IrSiO4 [P21]
functional: DFT (r2SCAN)
ρ_calc: 7.17 g/cm³
energy relative to competing phases: 103 meV/atom
cohesive energy: 5.74 eV/atom
density of states at the Fermi level: 0.26 per eV per atom

BaMnTaN3 [Cc]
functional: DFT (r2SCAN)
ρ_calc: 6.99 g/cm³
energy relative to competing phases: 12 meV/atom
cohesive energy: 5.70 eV/atom

IrZn4C3 (iridium zinc carbide) [Pc]
functional: DFT (r2SCAN)
ρ_calc: 8.14 g/cm³
energy relative to competing phases: 66 meV/atom
cohesive energy: 4.57 eV/atom
density of states at the Fermi level: 0.19 per eV per atom

kesterite Cu2MgSnS4
functional: r2SCAN+rVV10
ρ_calc: 4.06 g/cm³
energy relative to competing phases: 30 meV/atom
cohesive energy: 3.96 eV/atom

LuGaO (lutetium gallium oxide) [R-3m]
functional: DFT (r2SCAN)
ρ_calc: 8.54 g/cm³
energy relative to competing phases: 149 meV/atom
cohesive energy: 5.56 eV/atom
density of states at the Fermi level: 0.31 per eV per atom

AuInHfO5 (gold indium hafnium oxide) [P212121]
functional: DFT (r2SCAN)
ρ_calc: 8.77 g/cm³
energy relative to competing phases: 45 meV/atom
cohesive energy: 5.32 eV/atom

Pt-Hg compound PtHg3 [P4/nmm]
functional: DFT (r2SCAN)
ρ_calc: 13.72 g/cm³
energy relative to competing phases: 61 meV/atom
cohesive energy: 1.85 eV/atom
density of states at the Fermi level: 0.28 per eV per atom

GdHBr [R3m]
functional: r2SCAN+rVV10
ρ_calc: 6.48 g/cm³
energy relative to competing phases: 203 meV/atom
cohesive energy: 3.91 eV/atom
density of states at the Fermi level: 0.11 per eV per atom

CaAgCuCl4 (calcium silver copper chloride) [Pnma]
functional: DFT (r2SCAN)
ρ_calc: 3.42 g/cm³
energy relative to competing phases: 45 meV/atom
cohesive energy: 3.49 eV/atom

Li4Cu5AuAs2Cl2 [I4/mmm]
functional: DFT (r2SCAN)
ρ_calc: 5.79 g/cm³
cohesive energy: 3.43 eV/atom
density of states at the Fermi level: 0.278 per eV per atom

H2Si3CO5 [Fmm2]
functional: r2SCAN+rVV10
ρ_calc: 1.78 g/cm³
energy relative to competing phases: 45 meV/atom
cohesive energy: 5.86 eV/atom

GaSbO4 [Pnc2], spin polarization neglected
functional: DFT (r2SCAN)
ρ_calc: 6.68 g/cm³
cohesive energy: 4.57 eV/atom
experiment: GaSbO4 (tetragonal, P42/mnm): density 6.57 g/cm³